DFT results

Compound & Symmetry & System & Method & Remark & Result \\
\hline
Zr2NiSi3 & Fmmm & neutral Ni-on-Si antisite (site 2 of 2), 24-atom cell, from the pure elements & r2SCAN & - & energy of formation 0.30 eV \\
ScAgGe & P-6m2 & Al substituting for Ge, 1 in 12 & SG4 & doubtful: it includes the strain energy of another functional's geometry & substitution energy 0.33 eV \\
Al$_{3}$Ga$_{2}$N$_{5}$ & Imm2, no. 44 & Zn on the Al site (site 2 of 2), 1 in 15 & optB86b-vdW & doubtful: it includes the strain energy of another functional's geometry & substitution energy 4.54 eV \\
CoMg & Fd$\bar{3}$m, no. 227 & neutral Mg monovacancy, 24-atom cell, Co-rich & PET-OMat-S (machine-learned potential) & - & energy of formation 1.67 eV \\
WTa$_{2}$CN$_{2}$ & P1, no. 1 & S on the N site (site 2 of 2), 1 in 12 & HISS & - & electronic DOS in a window of about ±0.4 eV centered on the Fermi energy 0.137 states/eV per atom \\
SrMg2Pt & Cmcm & (001) surface, 16.2 Å film & r2SCAN+SOC & doubtful: it includes the strain energy of another functional's geometry & γ$_{surf}$ 0.76 J/m2 \\
Ni$_{3}$Pt$_{3}$Co & R3m, no. 160 & - & r2SCAN & doubtful: it includes the strain energy of another functional's geometry & formation energy per atom -0.02 eV atom⁻¹ \\
TiHfN$_{2}$ & P$\bar{3}$m1, no. 164 & (10$\bar{1}$0) surface plane, 8.9 Å film & r2SCAN & - & calculated bandgap 0.00 eV \\
Sc3Zr3MnSb2 & P-62m & - & HSE06 & - & electronic DOS in a window of about ±0.4 eV centered on the Fermi energy 0.605 states/eV per atom; spin polarization ratio near the Fermi energy 48.98 %; largest single-site spin moment (m$_{max}$) 3.685 Bohr magnetons \\
IrSr$_{2}$O$_{3}$ & - & slab cut parallel to the (100) plane, about 7 Å thick (on the ordered crystal's own axes), with Cu for the outermost Ir & r2SCAN & doubtful & net magnetization 0.02 μB per atom \\
Ag$_{2}$La$_{3}$ & Fmmm, no. 69 & - & BEEF-vdW & - & V/N 30.5 Å³/atom \\
LiCsBr$_{2}$ & Immm, no. 71 & - & sX-LDA & - & calculated bandgap 5.00 eV \\